formula & symmetry & case & functional & result \\
\hline
LiGaCl4 (lithium tetrachlorogallate) & - & 2D slab & DFT (PBE) & IP 7.8 eV \\
Ca2WReO6 & Fm-3m & - & CHGNet 0.3.0 (machine-learned potential) & mean atomic volume 13 Å^3/atom \\
TiNbGe2 & Amm2 & (100) plane strained biaxially by +1.5% & DFT (PBE) & mean atomic volume 17 Å^3/atom \\
ZrVW & Imma & - & rev-vdW-DF2 & near-Fermi-level density of states (DOS, window half-width ≈ 0.2 eV) 1.142 states/eV per atom \\